DFT results

- gaseous GaCl2(OH2), name: aquadichlorogallium: ωB97X-D3(BJ) Hirshfeld charge on Ga 0.33 e, Hirshfeld partial charge on each chlorine atom -0.27 e, Hirshfeld charge on the aqua ligand 0.21 e, integrated spin density on the Ga atom (Hirshfeld partitioning) 0.72, per-atom Cl Hirshfeld spin population 0.12, Hirshfeld spin population on the aqua ligand 0.04